Computed values

InAl6P4As3 (R3m, no. 160), sulfur-for-phosphorus substitution (site 3 of 4), on 1 of 12 sublattice sites
functional: r²SCAN
energy of substitution: 0.6 eV

Ag5SbS4 (Cmc21), Mg substituting for Sb, 1 in 4
functional: r2SCAN+SOC
remark: doubtful: it includes the strain energy of another functional's geometry
energy of substitution: -1.1 eV

PtCoO2 (R-3m), Be substituting for Pt, 1 in 7
functional: PET-MAD-S 1.6 (machine-learned potential)
energy of substitution: -0.9 eV

ZrNbTe4 (P-3m1, no. 164), tantalum-for-niobium substitution, on 1 of 4 sublattice sites
functional: r2SCAN+rVV10
energy of substitution: 0.4 eV

Bi3SbTe6 (P21/m, no. 11), zirconium-for-bismuth substitution (site 2 of 3), on 1 of 12 sublattice sites
functional: HSE06
remark: doubtful: it includes the strain energy of another functional's geometry
energy of substitution: -1.7 eV

GeSi13 (Cm, no. 8), arsenic-for-silicon substitution (site 7 of 7), on 1 of 65 sublattice sites
functional: AM05
remark: doubtful: it includes the strain energy of another functional's geometry
energy of substitution: 0.4 eV

Ga2AlAsSe3 (Cm, no. 8), tin-for-aluminum substitution, on 1 of 6 sublattice sites
functional: HSE06
remark: doubtful
energy of substitution: 2.5 eV

Mg2ZrIr3 (P2/m, no. 10), hafnium-for-zirconium substitution, on 1 of 8 sublattice sites
functional: LDA
remark: doubtful: it includes the strain energy of another functional's geometry
energy of substitution: -0.3 eV

VRh3 (Pm-3m, no. 221), chromium-for-vanadium substitution, on 1 of 8 sublattice sites
functional: GGA-PBEsol
energy of substitution: 1.3 eV

NiAs-type SnCu, magnesium-for-tin substitution, on 1 of 16 sublattice sites
functional: r²SCAN
energy of substitution: -0.2 eV

CrB-type zirconium monosilicide, titanium-for-zirconium substitution, on 1 of 12 sublattice sites
functional: N12
energy of substitution: 0.6 eV

Mg2RuIn (P63/mmc, no. 194), tin-for-indium substitution, on 1 of 8 sublattice sites
functional: r2SCAN+rVV10
energy of substitution: -0.4 eV

Rb2Sb2SSe3 (P1, no. 1), potassium-for-rubidium substitution (next to 1 S and 5 Se), on 1 of 8 sublattice sites
functional: TM
remark: doubtful: it includes the strain energy of another functional's geometry
energy of substitution: 0.0 eV

CaPdIn (P31m, no. 157), gold-for-palladium substitution (next to 3 Ca and 6 In), on 1 of 9 sublattice sites
functional: OFR2
remark: doubtful: it includes the strain energy of another functional's geometry
energy of substitution: 0.2 eV

orthorhombic silicon diarsenide, gallium-for-silicon substitution (site 1 of 2), on 1 of 16 sublattice sites
functional: HSE06+D3(BJ)
energy of substitution: 0.4 eV

LiBa2CuP2 (P-6m2, no. 187), cadmium-for-lithium substitution, on 1 of 4 sublattice sites
functional: GGA-PBEsol
energy of substitution: 0.7 eV

Ti6Al2O (Fm-3m, no. 225), tungsten-for-titanium substitution, on 1 of 24 sublattice sites
functional: TM
remark: doubtful: it includes the strain energy of another functional's geometry
energy of substitution: 1.1 eV

low-cristobalite AlPO4 (C2221), Zn substituting for Al, 1 in 4
functional: GGA-PBEsol
energy of substitution: 6.5 eV

TaCrGaC (P-6m2, no. 187), tungsten-for-tantalum substitution, on 1 of 8 sublattice sites
functional: GGA-PBEsol
energy of substitution: 1.0 eV

Y3Cu8Ga (Cm, no. 8), palladium-for-copper substitution (site 2 of 4), on 1 of 24 sublattice sites
functional: r²SCAN
energy of substitution: -1.2 eV

MgRh3In2 (P4/mmm), Tl substituting for In, 1 in 8
functional: r²SCAN
energy of substitution: 1.3 eV

Ga7AlN6As2 (P3m1, no. 156), silicon-for-gallium substitution (site 4 of 7), on 1 of 21 sublattice sites
functional: HSE06
energy of substitution: 0.4 eV

Zr3CN2 (P-6m2), P substituting for N (site 1 of 2), 1 in 12
functional: optB86b-vdW
remark: doubtful: it includes the strain energy of another functional's geometry
energy of substitution: 3.0 eV

CaAg2In2 (Fmmm), Mg substituting for In (5-fold site), 1 in 12
functional: GGA-PBEsol
energy of substitution: 0.3 eV

RaB2SnO6 (R-3), Pb substituting for Sn, 1 in 7
functional: r2SCAN+rVV10+SOC
remark: doubtful: it includes the strain energy of another functional's geometry
energy of substitution: 3.2 eV

ordered MoSe1.5Te0.5 (P-6m2, no. 187), bromine-for-tellurium substitution, on 1 of 6 sublattice sites
functional: rev-vdW-DF2
energy of substitution: 0.0 eV

Mg2ZrTiN4 (P2/m), P substituting for N (next to 3 Mg, 1 Ti and 2 Zr), 1 in 16
functional: PET-OMat-S (machine-learned potential)
energy of substitution: 3.3 eV

Hf2SnS3Se3 (P3m1, no. 156), aluminum-for-tin substitution, on 1 of 4 sublattice sites
functional: GGA-PBEsol
remark: doubtful: it includes the strain energy of another functional's geometry
energy of substitution: -1.0 eV

MgCd2ZnTe4 (Pm, no. 6), aluminum-for-zinc substitution, on 1 of 4 sublattice sites
functional: GGA-PBEsol
remark: doubtful
energy of substitution: 0.9 eV

MgCd4S2Se3 (Cm), Zn substituting for Cd (site 2 of 4), 1 in 12
functional: r2SCAN+D3(BJ)-ATM
energy of substitution: -0.1 eV

Au2InSn3 (P-6m2), Zn substituting for Sn (site 4 of 4), 1 in 18
functional: r2SCAN+D3(BJ)-ATM
remark: doubtful
energy of substitution: 0.3 eV

Sr3Ga2GeSi (C2, no. 5), zinc-for-germanium substitution, on 1 of 5 sublattice sites
functional: HSE06
energy of substitution: 1.3 eV